Simulation summary

A sheet of rhombohedral scandium bromide (R$\bar{3}$) (3-layer slab) was studied in HSE06+D3 (remark: doubtful: the cell may not be fully relaxed), where its valence band maximum below the vacuum level equals 8.11 eV. A (010)-oriented surface of orthorhombic ordered PbS$_{0.4}$Se$_{0.2}$Te$_{0.4}$ (Imm2) (9.3 Å thick film) was studied in mTASK, where its valence band maximum below the vacuum level equals 4.32 eV. Within LDA, La substituting for Sc in a sheet of ScInS3 (1 in 4) (remark: doubtful) is found to have a valence band maximum below the vacuum level of 6.58 eV. Within GGA-PBEsol, a (100)-oriented surface of tetragonal SnCdNa$_2$S$_4$ (I$\bar{4}$) (16.1 Å thick film) is found to have a valence band maximum below the vacuum level of 6.01 eV. A (010)-oriented surface of monoclinic SnPbSSe (Cm) (10.6 Å thick film) was studied in GGA-PBEsol, where its valence band maximum below the vacuum level equals 4.82 eV. Within GGA-PBEsol, a (100)-oriented surface of monoclinic SrTeF$_6$ (C2/m) (4.5 Å thick film) is found to have a valence band maximum below the vacuum level of 6.67 eV. Within r²SCAN+D3(BJ), a (11$\bar{2}$0)-oriented surface of hexagonal ordered Ba$_{0.5}$Sr$_{0.5}$O (P$\bar{6}$m2) (9.1 Å thick film) is found to have a valence band maximum below the vacuum level of 2.18 eV. Within LDA, a (100)-oriented surface of monoclinic MgSbSe$_2$I (C2/m) (6.6 Å thick film) is found to have a valence band maximum below the vacuum level of 5.56 eV. Within HSEsol, a (010)-oriented surface of monoclinic CdK$_2$SbH (P2$_1$/m) (4.8 Å thick film) is found to have a valence band maximum below the vacuum level of 3.35 eV. A sheet of Mo$_2$WS$_6$ was studied in r²SCAN, where its valence band maximum below the vacuum level equals 6.05 eV. Within HSE12s, a sheet of trigonal ordered InTe$_{0.5}$Se$_{0.5}$ (P$\bar{3}$m1) (1 monolayer) (remark: doubtful) is found to have a valence band maximum below the vacuum level of 5.88 eV. A (001)-oriented surface of orthorhombic ZnCaO$_2$ (Pnma) (10.7 Å thick film) was studied in r²SCAN+D3(BJ)-ATM, where its valence band maximum below the vacuum level equals 6.13 eV. A (100)-oriented surface of tetragonal ordered Cd$_{0.6}$Zn$_{0.4}$Se$_{0.2}$Te$_{0.8}$ (I$\bar{4}$m2) (4.4 Å thick film) was studied in LDA, where its valence band maximum below the vacuum level equals 5.50 eV. The (001) surface of YFeF6 (Fm-3m) (8.2 Å film) was studied in r²SCAN+rVV10, where its valence band maximum below the vacuum level equals 8.42 eV. Within HISS, a (11$\bar{2}$0)-oriented surface of trigonal GaRbSbH (P3m1) (6.5 Å thick film) is found to have a valence band maximum below the vacuum level of 4.24 eV. Within LDA, the (100) surface of Cd4AsSe2I (I-42m) (6.2 Å film) is found to have a valence band maximum below the vacuum level of 5.66 eV. Within TM, a sheet of monoclinic Sn$_4$TiS$_8$Se$_2$ (C2/m) (1 monolayer) is found to have a valence band maximum below the vacuum level of 6.16 eV. Within HSE06+D3(BJ), a sheet of orthorhombic SnTeS$_4$ (Pmn2$_1$) (4-layer slab) is found to have a valence band maximum below the vacuum level of 6.25 eV. A (110)-oriented surface of cubic BiAuSr (F$\bar{4}$3m) (7.5 Å thick film) was studied in GGA-PBEsol, where its valence band maximum below the vacuum level equals 3.91 eV. Within r²SCAN+D3(BJ)-ATM, the (10-11) surface of Ce2N2Se (P-3m1) (15.1 Å film) is found to have a valence band maximum below the vacuum level of 2.80 eV. The (110) surface of CaCuAs (I41md) (5.8 Å film) was studied in r²SCAN, where its valence band maximum below the vacuum level equals 3.99 eV. A (100)-oriented surface of tetragonal CdK$_2$GeO$_4$ (I$\bar{4}$) (11.8 Å thick film) was studied in HSE06, where its valence band maximum below the vacuum level equals 6.35 eV. A (11$\bar{2}$0)-oriented surface of trigonal ordered GaP$_{0.5}$Sb$_{0.5}$ (P3m1) (6.1 Å thick film) was studied in HSE06, where its valence band maximum below the vacuum level equals 5.45 eV. Within r²SCAN, the (100) surface of GaAl4P2As3 (I-4m2) (7.9 Å film) is found to have a valence band maximum below the vacuum level of 5.68 eV. The (11-20) surface of CdHg2ZnS4 (P3m1) (10.1 Å film) was studied in GAM, where its valence band maximum below the vacuum level equals 5.82 eV. A (11$\bar{2}$0)-oriented surface of trigonal MnKSbI$_6$ (P312) (3.8 Å thick film) was studied in r²SCAN (remark: doubtful: a label or description may not fit the structure that was computed), where its valence band maximum below the vacuum level equals 6.24 eV. Within GGA-PBEsol, the (001) surface of TiMnO4 (P2/c) (7.3 Å film) (remark: not the ground state) is found to have a valence band maximum below the vacuum level of 6.10 eV. Within GGA-PBEsol, a (110)-oriented surface of post-perovskite magnesium metagermanate (5.4 Å thick film) is found to have a valence band maximum below the vacuum level of 5.91 eV. A (110)-oriented surface of monoclinic aluminum niobate (C2/m) (10.7 Å thick film) was studied in LDA, where its valence band maximum below the vacuum level equals 7.37 eV. A sheet of BiAs3S6 (P21/m) (1 layer) was studied in N12, where its valence band maximum below the vacuum level equals 5.13 eV. A (100)-oriented surface of tetragonal V$_2$BiYO$_8$ (I$\bar{4}$m2) (10.8 Å thick film) was studied in GGA-PBEsol, where its valence band maximum below the vacuum level equals 7.22 eV. A (010)-oriented surface of orthorhombic BaHOBr (Pnma) (6.5 Å thick film) was studied in r²SCAN, where its valence band maximum below the vacuum level equals 6.06 eV.